gallium vacancy near the interface of HfO2 with the (0001) surface of GaN, 6.1 Å into the GaN from interface 1 (Ga-face (0001) GaN against HfO2), site bonded to 4 N by HISS (remark: one site in one model; not converged with the cell's size; an unsure charge correction; the same calculation in HSE06 missed its lab check) => Et − Ev (-1/-2), GaN 1.96 eV, Et − Ev (-2/-3), GaN 2.13 eV
an N vacancy with added H near the interface of Al2O3 on GaN(0001), 4.1 Å into the GaN from interface 1, the Ga face, (0001), of GaN against Al2O3 by HSE06 hybrid DFT (remark: one site in one model; one charge is only metastable; the passivant doesn't stay bonded at the defect; its depth differs with its charge; this method missed its lab check) => Et − Ev (+4/+2), GaN -0.26 eV, Et − Ev (+3/+2), GaN -0.92 eV
an N vacancy with added 2 H near the interface of SiO2 on the polar faces of GaN, 1.3 Å into the GaN from interface 1, the Ga face, (0001), of GaN against SiO2 by TASK (remark: one site in one model; one charge is only metastable; the defect moves or rebonds away from this site; includes a wider rearrangement of the stack; its depth differs with its charge; the same calculation in HSE06 missed its lab check) => Et − Ev (+1/0), GaN 3.25 eV
N vacancy close to the GaN(0001)/Al2SiO5 interface, d = 4.1 Å from interface 1 into GaN, (0001) Ga-face of GaN abutting Al2SiO5, NN: 4 Ga by HSE06 hybrid DFT (remark: one site in one model; this method missed its lab check) => Et − Ev (+3/+1), GaN 0.42 eV, thermodynamic transition level (+3/+1), energy below the conduction band edge of GaN 2.80 eV, ε(+3/+1) − E_VBM, a-Al2SiO5 1.20 eV, EC − Et (+3/+1, a-Al2SiO5) 4.52 eV, Et − Ev (+1/0), GaN 2.95 eV, thermodynamic transition level (+1/0), energy below the conduction band edge of GaN 0.26 eV
interstitial H near the interface of pseudomorphic Al0.5Ga0.5N on GaN(0001), 2.4 Å into the Al0.5Ga0.5N from interface 1, the Ga face, (0001), of GaN against Al0.5Ga0.5N, bonded to 1 N at charge +1, bonded to 1 Al + 2 Ga at charge -1 by r2SCAN meta-GGA (remark: one site in one model; the same calculation in HSE06 missed its lab check) => Et − Ev (+1/-1), GaN 2.10 eV
interstitial H near the interface of Si3N4 on the polar faces of GaN, 2.5 Å into the GaN from interface 2, the N face, (000-1), of GaN against Si3N4, bonded to 1 N at charge +1, bonded to 2 Ga at charge -1 by r2SCAN meta-GGA (remark: one site in one model; one charge is only metastable; the same calculation in HSE06 missed its lab check) => Et − Ev (+1/-1), GaN 2.45 eV